With DFT-r2SCAN, we obtain for neutral La on the Mg site (LaMg) in intermetallic MgLaPt$_{4}$Al$_{2}$ (space group R$\bar{3}$m) (32 atoms per supercell, pure elements as reference) a defect formation energy of 2.52 eV.
Calculations on a neutral Tl vacancy in TlTaF6 (space group R-3) (32-atom cell, from the pure elements) with AM05 (remark: doubtful: it includes the strain energy of another functional's geometry) yield a defect formation energy of 4.66 eV.
With vdW-DF-cx, we obtain for a neutral Ba vacancy in Ba2LaRuO6 (space group R-3) (30-atom cell, from the pure elements) (remark: not the ground state; doubtful: it includes the strain energy of another functional's geometry) a defect formation energy of 7.61 eV.
Calculations on neutral Ga on the Zn site (GaZn) in intermetallic Sc$_{3}$ZnGa$_{2}$ (space group P4/mmm) (24 atoms per supercell, pure elements as reference) with DFT-r2SCAN yield a defect formation energy of -0.47 eV.
Calculations on a neutral vacancy on the vanadium sublattice (v$_{\mathrm{V}}$) (site 2 of 3) in intermetallic V$_{3}$WMo$_{4}$ (space group P4/mmm) (32 atoms per supercell, pure elements as reference) with DFT-r2SCAN yield a defect formation energy of 4.11 eV.
Calculations on neutral Cu on the Ti site (CuTi) in intermetallic TiRhCu (space group I4mm) (27 atoms per supercell, pure elements as reference) with DFT-r2SCAN yield a defect formation energy of 1.63 eV.
With PET-OMat-S (machine-learned potential), we obtain for a neutral vacancy on the Te sublattice (VTe) (site 2 of 3) in cadmium mercury telluride (Cd$_{2}$HgTe$_{3}$) (space group P$\bar{4}$m2) (24 atoms per supercell, pure elements as reference) a defect formation energy of 1.26 eV.
With DFT-HSE06, we obtain for a neutral vacancy on the Sn sublattice (VSn) (next to 2 Ge and 2 Sn) in tin germanide (Sn$_{2}$Ge$_{5}$) (space group P$\bar{1}$) (28-atom supercell, Sn-rich conditions) (remark: doubtful: it includes the strain energy of another functional's geometry) a defect formation energy of 2.26 eV.
Calculations on a neutral vacancy on the C sublattice (VC) (site 1 of 2) in Hf$_{6}$ZrC$_{3}$N$_{4}$ (space group C2/m) (42 atoms per supercell, pure elements as reference) with DFT-r2SCAN yield a defect formation energy of 2.14 eV.
With GAM, we obtain for a neutral Na vacancy (site 2 of 2) in Na2LaBiTe4 (space group P2/m) (32-atom cell, from the pure elements) (remark: doubtful: it includes the strain energy of another functional's geometry) a defect formation energy of 2.24 eV.
Calculations on a neutral vacancy on the Te sublattice (VTe) (site 2 of 4) in Hf$_{2}$ZrSe$_{2}$Te$_{4}$ (space group P3m1) (36 atoms per supercell, pure elements as reference) with N12 (remark: doubtful: it includes the strain energy of another functional's geometry) yield a defect formation energy of 3.19 eV.
Calculations on a neutral vacancy on the Sn sublattice (VSn) in nickel tin antimonide (Ni$_{8}$Sn$_{2}$Sb) (space group Immm) (33 atoms per supercell, pure elements as reference) with DFT-r2SCAN yield a defect formation energy of 3.20 eV.
With PET-OMat-S (machine-learned potential), we obtain for a neutral Al-on-Ga antisite (site 1 of 3) in Ga3Al2N4P (space group Cm) (30-atom cell, from the pure elements) a defect formation energy of -1.46 eV.
With DFT (LDA), we obtain for neutral Mg on the Ru site (MgRu) in magnesium ruthenium arsenide (MgRuAs) (space group Pnma) (24 atoms per supercell, pure elements as reference) (remark: doubtful: it includes the strain energy of another functional's geometry) a defect formation energy of 0.58 eV.
Calculations on neutral Al on the Y site (AlY) (next to 16 Al) in intermetallic Y$_{2}$CuAl$_{7}$ (space group P4mm) (30 atoms per supercell, pure elements as reference) with DFT-r2SCAN yield a defect formation energy of 3.15 eV.
Calculations on a neutral O vacancy (next to 1 Hf and 2 Sn) in HfSnO4 (space group P-421m) (24-atom cell, from the pure elements) with DFT-PBEsol yield a defect formation energy of 4.34 eV.